{"formula": "silicon (100) surface, initially bare with p(2×2) buckled dimers, after adsorption of 5.1 × 10¹⁴ HBr molecules/cm²", "case": "1.18 nm² cell", "xc": "HSE06//r2SCAN+rVV10", "remark": "a rebuilt layer, which a real surface needn't reach; r2SCAN+rVV10 missed its lab check on level shifts", "shift of the vacuum level from the unmodified surface (against the potential deep in the slab) [eV]": 0.38}
{"formula": "gas-phase dissociative ionization e⁻ + SiH(NHtBu) → Si(NHtBu)⁺ + H + 2 e⁻", "xc": "PBE0-D3(BJ)//ωB97X-D3(BJ)", "remark": "not checked against measurements", "thermochemical threshold energy at 0 K [eV]": 9.36}
{"formula": "V_Zn near the a-HfO₂/a-InGaZn₄O₇ interface", "case": "2.2 Å into the amorphous InGaZn4O7 from interface 1", "xc": "TASK", "remark": "one site in one model; the glass itself may hold the carrier; the defect moves or rebonds away from this site; includes a wider rearrangement of the stack; the same calculation in HSE06 missed its lab check", "transition level above valence band of amorphous InGaZn4O7 (+2/-2) [eV]": 0.26, "transition level above valence band of amorphous InGaZn4O7 (+1/-2) [eV]": 0.38}
{"formula": "low-density a-InGaZnO₄ (ρ = 5.53 g/cm³)", "case": "Zn atom (bonded to 4 O; to 5 O without the defect; 1.74 Å from the defect) at an O vacancy (charge 0; the missing O was bonded to 1 In, 1 Ga and 1 Zn; nearest metals Ga at 1.5 Å, Zn at 1.7 Å, In at 2.1 Å, Ga at 2.8 Å and Ga at 3.3 Å)", "xc": "r²SCAN", "remark": "such values missed their lab check; a learned potential made the glass", "quadrupole coupling C_Q of ⁶⁷Zn [MHz]": 13.3, "field-gradient asymmetry η": 0.28}
{"formula": "InP", "sg": "F-43m", "case": "slip by 1/6[11-2] on (111), in the glide set, beside an intrinsic fault, as in twinning", "xc": "PBEsol on r2SCAN geometries", "remark": "not checked against measurements", "unstable stacking fault energy (relaxed only along the normal, relative to the perfect crystal) [mJ/m²]": 1113, "fault energy after the whole slip (relaxed only along the normal, relative to the perfect crystal) [mJ/m²]": 20.9}
{"formula": "amorphous In-Ga-Zn oxide (In:Ga:Zn = 2:1:2)", "case": "O atom (bonded to 2 In and 2 Zn at 1.96 to 2.25 Å), defect-free, quenched sample 1", "xc": "r2SCAN with semicore states", "remark": "such values missed their lab check; a learned potential made the glass", "quadrupole coupling C_Q of ¹⁷O [MHz]": -2.79}
{"formula": "GaAs (F-43m) with S on 1.56% of the As sites (3.4×10²⁰ cm⁻³)", "case": "periodic array of neutral dopants, at the undoped r2SCAN lattice, no spin-orbit coupling", "xc": "r²SCAN", "remark": "the same calculation in HSE06 missed its lab check", "calculated change in the band gap (undoped host with as many electrons in jellium) [eV]": -0.002}
{"formula": "layered hexagonal AlN alloyed with Sc (8.33% of the cation sublattice), flat layers imposed", "case": "clamped to the wurtzite phase's (0001) plane at 0% biaxial strain, one quasi-random Al44Sc4N48 cell", "xc": "HSE06 on r2SCAN+rVV10 geometries", "remark": "not checked against measurements", "highest filled level relative to the wurtzite film's (aligned at the anions) [eV]": 1.54, "lowest empty level relative to the wurtzite film's (aligned at the anions) [eV]": -0.09}
{"formula": "(101) surface of α-cristobalite SiO₂ with a single-silanol density of 4.9 nm⁻²", "case": "etch step (*O)2Si(OH)2 + H2O(g) + NH3(g) → (*O)Si(OH)3 + *OH + NH3(g) (H2O breaking the Si-O back bond, with NH3 as the proton's relay; once the site has reacted with 1 H2O), 1.63 nm² cell", "xc": "HSE06-D3(BJ)//r2SCAN+rVV10", "remark": "not checked against measurements", "co-adsorption energy of both molecules before reaction (negative if bound) [eV]": -1.33, "reaction energy (from the separated reactants to the separated products) [eV]": -0.07, "reaction energy (from the separated reactants to the separated products, at the best site found) [eV]": -0.29, "reaction energy (from the separated reactants to the adsorbed products, before desorption) [eV]": -0.81}
{"formula": "gaseous CoF(CO)", "case": "name: carbonylfluorocobalt", "xc": "binary-encounter-Bethe (BEB) theory on Hartree-Fock orbitals with an ωB97M-V threshold", "remark": "not checked against measurements; Hartree-Fock's electronic state may differ from DFT's", "total electron-impact ionization cross section at 10 eV [Å²]": 0.0408, "total electron-impact ionization cross section at 12 eV [Å²]": 0.162, "total electron-impact ionization cross section at 15 eV [Å²]": 0.330, "total electron-impact ionization cross section at 20 eV [Å²]": 1.18, "total electron-impact ionization cross section at 30 eV [Å²]": 3.04, "total electron-impact ionization cross section at 50 eV [Å²]": 5.01}
{"formula": "methyl-terminated OSG (SiCOH) with Me/Si = 1.0 (Si₂₂C₂₂O₃₃H₆₆ cell)", "case": "reaction Si-O + HF → Si-F + H-O of one molecule with one Si-O bond, at one 1.64 Å bond picked for a low transition state, with the attacked Si bonded to 2 O and 2 C, and the leaving O to 2 Si at an angle of 137° to the bond", "xc": "transition-state theory on r2SCAN+rVV10", "remark": "not checked against measurements; the glass is a bond-switching model; the highest of 2 saddles; no tunnelling or back reaction", "log10 of the prefactor in s⁻¹ (including the zero-point term, 900 °C)": 12.2}
{"formula": "OH(ads) on CoAl(110), mixed Al–Co termination", "case": "0.91 nm² cell", "xc": "rev-vdW-DF2", "remark": "not checked against measurements; the surface itself rearranges; lies above a mixture of thinner and denser layers in rev-vdW-DF2", "mean formation energy per adsorbate (11.0 per nm², against H2O(g) and H2(g)) [eV]": -0.84}
{"formula": "α-GaN", "case": "Cu atom occupying a Ga lattice site, charge -1, spin 1/2, about Cs symmetry, nucleus: Ga with 4 N at 1.90 to 1.96 Å, 3.17 Å from the atom with the most spin, mean of 2 alike", "xc": "HSE06", "remark": "the isotropic part lacks core polarization", "isotropic ⁶⁹Ga hyperfine coupling a [MHz]": -5.97, "axial ⁶⁹Ga hyperfine coupling b (A∥ = a + 2b) [MHz]": 0.54}
{"formula": "gaseous WOI2⁻", "case": "doublet, anion of: diiodooxotungsten", "xc": "ωB97X-D3(BJ)", "W-O distance [Å]": 1.681, "W-I distance (center to ligand) [Å]": 2.635, "I-W-I angle [degrees]": 132, "I-W-O angle [degrees]": 114}
{"formula": "amorphous HfO₂ film surface with an areal OH density of 6.7/nm²", "case": "reaction O-H* + HfI4 → O-HfI3* + HI at a full inhibitor layer of (dimethylamino)trimethylsilane (bound by SiMe3(NMe2) + H* → SiC3H9* + C2H7N; 2.5 per nm²), less one molecule per cell,, 1.19 nm² cell", "xc": "rev-vdW-DF2//r2SCAN+rVV10", "remark": "not checked against measurements; one patch of a glass that a learned potential made", "reaction energy (from the separated reactants to the adsorbed products) [eV]": -1.61, "reaction energy (from the separated reactants to the separated products) [eV]": -1.22}
{"formula": "rutile-phase TiO₂", "case": "(101) film at +0.5% biaxial strain, space group P1, the ideal rutile cell's axes, single domain at 0 K and fixed strain", "xc": "GGA-PBEsol", "remark": "the same calculation in r2SCAN+rVV10 missed its lab check; its symmetry isn't settled; r2SCAN+rVV10 missed a lab check of how strain shifts anatase's soft mode; undoped rutile TiO2 comes out much too soft", "polarization induced by 1 MV/cm (normal to the film, in the softer sense) [μC/cm²]": 34.15, "energy density stored at 1 MV/cm (normal to the film, in the softer sense) [J/cm³]": 11.09}